First-principles data

| Compound | Symmetry | Functional | Result |
|---|---|---|---|
| La2Zr2O7 | Fd-3m, no. 227 | an optimally tuned hybrid (PBE-based, with a spin-orbit correction) | min. direct gap minus E_g (optimally tuned hybrid DFT) 0.00 eV |
| CaAl2O4 | P2_1/m, no. 11 | an optimally tuned hybrid (PBE-based) | min. direct gap minus E_g (optimally tuned hybrid DFT) 0.00 eV; tuned SR EXX fraction 33.6 %; spread Ω of the Wannier function used in the optimal tuning 0.96 Å² |
| CaC2S2O6F6 | R-3, no. 148 | an optimally tuned hybrid (PBE-based) | min. direct gap minus E_g (optimally tuned hybrid DFT) 0.11 eV; tuned SR EXX fraction 43.9 %; spread Ω of the Wannier function used in the optimal tuning 2.71 Å² |
| orthorhombic LaScO3 | Pnma | an optimally tuned hybrid (PBE-based, with a spin-orbit correction) | min. direct gap minus E_g (optimally tuned hybrid DFT) 0.00 eV |